DFT results

We ran r²SCAN on YNiSi3 [Cmmm] and found that its plasma energy ħω_p along a is 5.0 eV, its b-axis plasma energy is 2.6 eV and its Drude plasma energy ħω_p in the c direction is 4.6 eV.

When Au4Al3 [I4/mmm] is calculated with r²SCAN, the Drude plasma frequency is 4.8 eV, the rms electron speed at E_F is 1.05 ×10⁶ m/s, the electron–phonon coupling-weighted log-average phonon energy ħω_log is 7.1 meV, the Allen–Dynes root-mean-square phonon frequency ω_2 is 14 meV, the EPC constant λ × second moment of the phonon energy ⟨ω²⟩ is 66 meV² and the λ-weighted median phonon energy is 5.4 meV.

We ran r²SCAN on SrGaGe [P63/mmc] and found that its plasma energy ħω_p along a is 2.4 eV and its Drude plasma energy ħω_p in the c direction is 3.6 eV.

When Cu3Si [Cmmm] is calculated with r²SCAN, the plasma energy ħω_p along a is 7.4 eV, the b-axis plasma energy is 7.9 eV and the Drude plasma energy ħω_p in the c direction is 8.3 eV.

We ran PBEsol + SOC on Bi3Se4 [R-3m] and found that its Drude plasma frequency is 3.0 eV, its rms electron speed at E_F is 0.51 ×10⁶ m/s, its electron–phonon coupling-weighted log-average phonon energy ħω_log is 8.6 meV, its Allen–Dynes root-mean-square phonon frequency ω_2 is 11 meV, its EPC constant λ × second moment of the phonon energy ⟨ω²⟩ is 85 meV² and its λ-weighted median phonon energy is 12 meV.

When Ti2Ge3Si [Pmma] is calculated with r²SCAN, the Drude plasma frequency is 3.0 eV, the rms electron speed at E_F is 0.46 ×10⁶ m/s, the electron–phonon coupling-weighted log-average phonon energy ħω_log is 25 meV, the Allen–Dynes root-mean-square phonon frequency ω_2 is 29 meV, the EPC constant λ × second moment of the phonon energy ⟨ω²⟩ is 160 meV² and the λ-weighted median phonon energy is 30 meV.

We ran r²SCAN on YRh2GeSi [I4mm] and found that its Drude plasma frequency is 4.2 eV, its rms electron speed at E_F is 0.47 ×10⁶ m/s, its density of states at the Fermi level for both spins is 0.51 per eV per atom, its electron-phonon coupling strength is 0.38, its λ_tr is 0.39 and its λ_tr-weighted median phonon energy is 17 meV.

We ran r²SCAN on YRu4Sn6 [I-42m] and found that its plasma energy ħω_p along a is 1.5 eV and its Drude plasma energy ħω_p in the c direction is 1.6 eV.

We ran r²SCAN on W3Mo [I4/mmm] and found that its Drude plasma frequency is 7.5 eV, its rms electron speed at E_F is 0.90 ×10⁶ m/s, its electron–phonon coupling-weighted log-average phonon energy ħω_log is 20 meV, its Allen–Dynes root-mean-square phonon frequency ω_2 is 22 meV, its EPC constant λ × second moment of the phonon energy ⟨ω²⟩ is 140 meV² and its λ-weighted median phonon energy is 20 meV.

We ran r²SCAN on ZrSiTe [P4/nmm] and found that its Drude plasma frequency is 3.5 eV, its rms electron speed at E_F is 0.70 ×10⁶ m/s, its density of states at the Fermi level for both spins is 0.22 per eV per atom, its electron-phonon coupling strength is 0.20, its λ_tr is 0.22 and its λ_tr-weighted median phonon energy is 27 meV.

We ran r²SCAN on Sc2MgGe2 [P4/mbm] and found that its Drude plasma frequency is 2.8 eV, its rms electron speed at E_F is 0.45 ×10⁶ m/s, its electron–phonon coupling-weighted log-average phonon energy ħω_log is 21 meV, its Allen–Dynes root-mean-square phonon frequency ω_2 is 24 meV, its EPC constant λ × second moment of the phonon energy ⟨ω²⟩ is 100 meV² and its λ-weighted median phonon energy is 23 meV.

When Sr5Al9 [R-3m] is calculated with r²SCAN, the Drude plasma frequency is 3.2 eV, the rms electron speed at E_F is 0.50 ×10⁶ m/s, the density of states at the Fermi level for both spins is 0.38 per eV per atom, the electron-phonon coupling strength is 0.34, the λ_tr is 0.36 and the λ_tr-weighted median phonon energy is 22 meV.